{"compound": "MgCu3Ga2", "space_group": "P63/mmc", "system": "(10-10) surface, 10.8 Å film", "method": "r²SCAN", "surface energy [J/m²]": 1.33}